Computed values

When an isolated sheet of In₄TeSeS₂ (space group Cm) (1 layer) is calculated with rev-vdW-DF2 (remark: doubtful), the electron affinity is 4.50 eV.
We ran DFT-PBEsol on titanium palladium silicide (TiPdSi₂) (space group P2₁/m) and found that its ΔHf is -0.56 eV atom⁻¹.
We ran DFT (LDA) on InSc2AlO6 (space group R3) and found that its bulk elastic modulus is 202 GPa.
When the (010) surface of PtNiGeSi (space group Pmc21) (17.7 Å film) is calculated with PET-OMat-S (machine-learned potential), the specific surface energy is 1.50 J/m2.